DFT results

| formula | space group | functional | energy below which phonons contribute half of the electrical resistivity at 77 K [meV] |
|---|---|---|---|
| L12 ScGa3 | Pm-3m | r²SCAN | 15 |
| In₂Pd₈Se | P4/mmm | r²SCAN | 10 |
| Cu₃Ni | Pm3̄m | r²SCAN | 18 |
| ScSi₃ | Cmcm | r²SCAN | 21 |
| Nb10Ge7 | P-31m | r²SCAN | 14 |
| CdLi₂Sn | Fm3̄m | PBEsol + SOC | 6.0 |
| C₅HfZr₄ | I4/mmm | r²SCAN | 19 |
| SrGa₂ (strontium digallide) | P6/mmm | r²SCAN | 12 |
| AlAuSr | P2₁3 | r²SCAN | 7.1 |
| Cu₂Si₂Th | I4/mmm | PBEsol + SOC | 12 |
| BaIrCuAl5 | Imm2 | PBEsol + SOC | 13 |
| LiN | Immm | r²SCAN | 25 |